DFT results

Calculations on the [Au(NO3)(H2O)3]²⁺ complex in water (square planar, singlet, ligand bound by 1 O; ligand, in any protonation state: nitrate) with ωB97M-V/SMD//B3LYP-D4 with no outer waters yield a Wiberg bond order from Au to the ligand's O of 0.51, a lowest Wiberg bond order from Au to water of 0.35 and a highest Wiberg bond order from Au to water of 0.39.